| compound | symmetry | method | crystallographic density Dx [g/cm³] | cohesive energy of the solid [eV atom⁻¹] |
|---|---|---|---|---|
| CsKPt | #194 | r2SCAN+rVV10 | 6.30 | 2.64 |